Compound; Space group; Case; Functional; Result
zirconium carbosulfide MAX phase; -; -3% equibiaxial strain in (10-10); revTPSS; density of states N(E) averaged over approximately E_F ± 0.2 eV 0.179 states/eV per atom
SeTi2; P63/mmc; biaxially strained by -3.6% in the (0001) plane, cell otherwise fixed; hybrid DFT (HSE06); "density of states N(E) averaged over approximately E_F ± 0.2 eV 0.356 states/eV per atom; strain energy per atom 40.40 meV/atom; half-trace of the in-plane stress tensor (compression negative) -11.54 GPa"